DFT results

DFT-r2SCAN gives the (110) tetragonal intermetallic Sc4TaRu5 surface (P4/mmm, tetragonal) a workfunction of 4.15 eV.
DFT-PBEsol gives the (010) orthorhombic scandium telluride Sc3Te surface (Cmcm, orthorhombic) a workfunction of 3.80 eV.
DFT-r2SCAN predicts that the (110) monoclinic scandium germanide Sc5Ge2 surface (C2/c, monoclinic) has a workfunction of 3.04 eV.
DFT-r2SCAN gives the (151) surface of HfNbB3 (Cmcm) a workfunction of 3.89 eV.
r2SCAN+rVV10 gives the (311) L12 NbZn3 surface (Pm-3m, cubic) a workfunction of 4.09 eV.
DFT-r2SCAN gives the (100) tetragonal intermetallic MnFe8 surface (I4/mmm, tetragonal) a workfunction of 3.76 eV.
DFT-r2SCAN gives the (001) tetragonal ThSbTe surface (P4/nmm, tetragonal) a workfunction of 3.88 eV.
DFT-r2SCAN predicts that the (231) beta-MoNi4 surface (without spin polarization) has a workfunction of 4.82 eV.
DFT-r2SCAN predicts that the (011) surface of Zr3Fe4Si4 (Immm) has a workfunction of 3.75 eV.
DFT-r2SCAN predicts that the (10-10) hexagonal ditungsten nitride surface (P6_3/mmc, hexagonal) has a workfunction of 4.88 eV.
DFT-r2SCAN predicts that the (321) surface of FeGa4 (Im-3m) has a workfunction of 4.27 eV.
DFT-r2SCAN gives the (031) orthorhombic intermetallic Y3Pd surface (Pnma, orthorhombic) a workfunction of 3.34 eV.
DFT-r2SCAN gives the (001) surface of Ta2Ir (P42/mnm) a workfunction of 4.13 eV.
DFT-r2SCAN gives the (112) surface of GdZn3 (Pnma) a workfunction of 3.72 eV.
DFT-r2SCAN predicts that the (310) tetragonal strontium palladium silicide SrPd4Si4 surface (I4/m, tetragonal) has a workfunction of 3.92 eV.
DFT-r2SCAN gives the (111) tetragonal niobium copper silicide NbCuSi surface (P4/nmm, tetragonal) a workfunction of 4.80 eV.
DFT-r2SCAN predicts that the (100) cubic intermetallic Hf2Ni3Al5 surface (Fm-3m, cubic) (without spin polarization) has a workfunction of 3.68 eV.
DFT-r2SCAN predicts that the (210) surface of LaPd2Au (P4/mmm) has a workfunction of 3.23 eV.
r2SCAN+rVV10 predicts that the (101) tetragonal lanthanum platinum germanide LaPt2Ge2 surface (P4/nmm, tetragonal) has a workfunction of 3.17 eV.
DFT-r2SCAN predicts that the (113) surface of Ta6W3Re (P21/m) has a workfunction of 4.81 eV.
DFT-r2SCAN gives the (211) orthorhombic hafnium germanide HfGe surface (Pnma, orthorhombic) a workfunction of 3.90 eV.
DFT-r2SCAN predicts that the (111) orthorhombic intermetallic LaPdSn2 surface (Cmcm, orthorhombic) has a workfunction of 3.77 eV.
DFT-r2SCAN gives the (112) tetragonal intermetallic TbMgGa3 surface (I-4m2, tetragonal) a workfunction of 3.94 eV.
DFT-r2SCAN predicts that the (11-1) monoclinic hafnium zirconium oxide HfZr2O surface (C2/c, monoclinic) has a workfunction of 3.57 eV.
DFT-r2SCAN gives the (10-17) surface of Sc4TeS2 (R-3m) a workfunction of 3.13 eV.
DFT-r2SCAN gives the (110) cubic intermetallic Sr8Al7 surface (P2_13, cubic) a workfunction of 2.47 eV.
DFT-r2SCAN predicts that the (101) orthorhombic intermetallic TbMgNi surface (Cmcm, orthorhombic) (without spin polarization) has a workfunction of 3.57 eV.
DFT-r2SCAN gives the (10-12) C14 Laves phase BaMg2 surface a workfunction of 2.48 eV.
DFT-r2SCAN gives the (101) orthorhombic lutetium osmium boride LuOsB2 surface (Pnma, orthorhombic) a workfunction of 2.77 eV.
DFT-r2SCAN gives the (001) monoclinic hafnium zirconium oxide Hf2Zr2O surface (C2/m, monoclinic) a workfunction of 3.79 eV.
r2SCAN+rVV10 gives the (11-23) surface of hR24-WB3 (R-3m) a workfunction of 4.94 eV.
r2SCAN+rVV10 gives the (0001) trigonal BiSb2Te3 surface (P-3m1, trigonal) a workfunction of 4.55 eV.